First-principles data

prereaction complex for gas-phase formation of B(CH₃)₂(OCH₂CH₃) and CH₄ from B(CH₃)₃ and CH₃CH₂OH by protonolysis, S = 0 by r²SCAN-D4//ωB97X-D3(BJ) (remark: not checked against measurements) → ΔH(298 K) relative to separated reactants -22.5 kJ mol⁻¹
MgO (Fm-3m), Bi on Mg's site by DD-RSH-CAM → q_min (lowest stable charge state) -3 e
gaseous MoCl5(NHtBu), name: (tert-butylamido)pentachloromolybdenum by binary-encounter-Bethe (BEB) theory on G0W0 levels//ωB97X-D3(BJ) (remark: not checked against measurements) → electron-impact total ionization cross section (TICS) at 100 eV 35.2 Å², electron-impact total ionization cross section (TICS) at 200 eV 27.4 Å², electron-impact total ionization cross section (TICS) at 500 eV 15.8 Å², electron-impact total ionization cross section (TICS) at 1000 eV 9.52 Å²
O interstitial near the HfSiO₄–Si(001) interface, 7.8 Å into the Si from interface 2, the lower (001) face of Si against HfSiO4, bonded to 2 Si at charge 0 by hybrid DFT (HSE06) (remark: one site in one model; shallow levels aren't counted) → single stable charge state over the full range of EF in the Si gap 0.00 e
reaction Rh(hfac)(CO)2* → Rh(hfac)(CO)* + CO* on Rh(211) precovered with 5.6 CO per nm², 1.78 nm² cell, hfac: hexafluoroacetylacetonate by harmonic transition-state theory on RPBE//rev-vdW-DF2 (remark: may be too fast, as any rise to the separated fragments isn't counted; the reactant is unbound in this method, so this means little) → log10(k1/s⁻¹), forward step, T = 200 °C 6.6, log10(k1/s⁻¹), forward step, T = 300 °C 7.7, log10(k1/s⁻¹), forward step, T = 400 °C 8.5
amorphous multicomponent oxide with In, Ga and Zn cations in a mole ratio of 1:3:6, O atom (of a hydroxyl; neighbours Ga at 1.96 Å (which has 5 O), Zn at 2.11 Å (5 O); H at 0.981 Å; 0.98 Å from the defect) at interstitial H (charge -1; as a hydroxyl; nearest metals Ga at 2.5 Å, Zn at 2.7 Å, Ga at 2.8 Å, Zn at 2.9 Å and In at 2.9 Å) by LAK ΔSCF on r²SCAN geometries (remark: a learned potential made the glass; metals trap two of the electrons, and in HSE06 such forms are almost never as stable as charge +1; includes a lasting rearrangement of the glass; without the cell's charged background, about 0.2 eV higher per unit of positive charge) → EB(O 1s) − ⟨EB(O 1s, defect-free film)⟩ 0.07 eV
amorphous multicomponent oxide with In, Ga and Zn cations in a mole ratio of 1:1:2, O atom (of a hydroxyl; neighbours Zn at 1.98 Å (which has 5 O), Zn at 2.05 Å (4 O), In at 2.33 Å (6 O); H at 1.002 Å; 1.0 Å from the defect) at interstitial H (charge +1; as a hydroxyl; nearest metals Zn at 2.2 Å, Zn at 2.4 Å, Zn at 2.5 Å, Ga at 2.5 Å and In at 2.7 Å) by r²SCAN with a full core hole (remark: such values missed their lab check; a learned potential made the glass) → defect-induced shift of the same atom's O K-edge onset 1.79 eV, O K-edge XAS centroid shift vs. the same atom in the defect-free structure 0.73 eV
subsurface interstitial O under the stepped Ru(10-15) surface, the most weakly bound atom of an adsorbed layer of 14.8 O atoms/nm² (15 per cell), with the others left on the surface, most stable site up to 2.15 Å deep by RPBE on rescaled rev-vdW-DF2 geometries (remark: the same calculation in rev-vdW-DF2 missed its lab check on pure metals) → relative energy vs. surface O 1.64 eV
indium interstitial in amorphous La₂Si₂O₇, charge state +1, EF at midgap, averaged over the lowest-energy site of each cell by r²SCAN+rVV10 on r²SCAN geometries (remark: not checked against measurements; a learned potential made the glass) → solution energy referenced to bulk In 0.21 eV, formation energy with μ_In set to the energy of an isolated In atom -2.43 eV
amorphous SiO₂ with a surface OH concentration of 4.1 per nm², reaction O-H* + O-Ni(iPr-amd)* → (O)2Ni* + HiPr-amd (later ligand exchange; following O-H* + Ni(iPr-amd)2 → O-Ni(iPr-amd)* + HiPr-amd; the grafted Ni is bonded to one O of the surface; iPr-amd = N,N'-diisopropylacetamidinato), 1.45 nm² surface cell by RPBE//r²SCAN+rVV10 (remark: not checked against measurements; may be largely strain; one patch of a glass that a learned potential made) → reaction energy ΔEr to the isolated products 0.88 eV, ΔE_rxn (adsorbed products, before desorption) -0.07 eV, desorption energy of the gaseous product 0.95 eV
amorphous In-Zn oxide (In:Zn = 1:1), O atom (bonded to 2 In and 2 Zn; 3.67 Å from the defect) at interstitial H (charge -1; as H on metal; nearest metals Zn at 1.6 Å, Zn at 1.7 Å, In at 3.3 Å, Zn at 3.5 Å and In at 3.6 Å) by DFT (r2SCAN) (remark: not checked against measurements; a learned potential made the glass; usually not the lowest form at this charge; without the cell's charged background, about 0.2 eV higher per unit of positive charge; with the core hole its sign may differ) → O 1s binding energy shift in the initial-state approximation, relative to the O mean in the pristine film 0.28 eV, O 1s BE shift (initial state only, same atom, defective minus pristine) -0.12 eV
a-Ga-Zn-O (cation ratio Ga:Zn = 5:1), O atom (bonded to 2 Ga and 1 Zn; 2.89 Å from the defect) at interstitial H (charge -1; as H on metal; nearest metals Ga at 1.5 Å, Ga at 2.7 Å, Ga at 2.8 Å, Ga at 3.2 Å and Zn at 3.4 Å) by DFT (r2SCAN) (remark: not checked against measurements; a learned potential made the glass; usually not the lowest form at this charge; without the cell's charged background, about 0.2 eV higher per unit of positive charge; with the core hole its sign may differ) → O 1s binding energy shift in the initial-state approximation, relative to the O mean in the pristine film 0.07 eV, O 1s BE shift (initial state only, same atom, defective minus pristine) 0.07 eV
amorphous GeSe, reaction Ge-Ge + H2O → Ge-OH + H-Ge of one molecule with one Ge-Ge bond, at one 2.59 Å bond picked for a low transition state and for a low product, with the attacked Ge bonded to 2 Se and 1 Ge, and the leaving Ge to 3 Se and 1 Ge at angles of 107°, 116° and 122° to the bond, at the transition state by r²SCAN+rVV10 (remark: a learned potential made the glass; the highest of 2 saddles) → q_Bader(attacked Ge) 0.85 e, Bader charge on the leaving Ge atom 0.64 e, q_Bader(O of the molecule) -1.31 e, Bader charge of the transferred hydrogen 0.63 e
a-In-Ga-O (cation ratio In:Ga = 1:2), Ga atom (neighbours O at 1.81, 1.84, 1.85 and 1.85 Å; nearest metal In at 3.07 Å; 2.44 Å from the defect) at interstitial H (charge +1; as a hydroxyl; nearest metals Ga at 2.4 Å, In at 2.8 Å, Ga at 2.8 Å, In at 3.0 Å and Ga at 3.1 Å) by HSE06 on r²SCAN geometries (remark: such values missed their lab check; a learned potential made the glass) → nuclear quadrupole coupling constant C_Q of ⁷¹Ga -13.9 MHz, electric field gradient asymmetry parameter 0.69
dissociation of adsorbed RhCl(CO)₂ into adsorbed RhCl(CO) and CO on mixed Al/Rh-terminated RhAl(110) precovered with 15.8 aluminum atoms per nm², surface cell area 1.01 nm² by rev-vdW-DF2 (remark: this method missed its lab check on clean surfaces' barriers; the barrier may be far too high, as the path may not begin at the reactant's lowest pose; the saddle has no imaginary mode on a rigid slab; the surface itself rearranges) → ETS − E(gas-phase reactant) -3.49 eV
Pt self-adatom on Pt(111) in the presence of 0.25 ML N by transition-state theory on RPBE with r²SCAN+rVV10's prefactor (remark: not checked against measurements; the added element's arrangement is assumed) → hopping rate per path in the easiest direction at 25 °C 6.2e+07 s⁻¹, hopping rate per path in the easiest direction at 100 °C 5.5e+08 s⁻¹, hopping rate per path in the easiest direction at 250 °C 6.6e+09 s⁻¹, hopping rate per path in the easiest direction at 400 °C 2.6e+10 s⁻¹